Simulation summary

When a surface O atom (bonded to 3 Zr, and to Ga of the adsorbate; 0.6 Å below the adsorbate-free surface's top heavy atom) beside intact adsorbed GaMe3 on ZrO<sub>2</sub>(-111) (monoclinic, clean surface) (θ = 0.75 nm⁻²) is calculated with r2SCAN+rVV10, the length of the shortest oxygen–zirconium bond is 2.19 Å, the longest O–Zr bond is 2.30 Å and the substrate–adsorbate bond distance d(O–Ga) is 2.01 Å.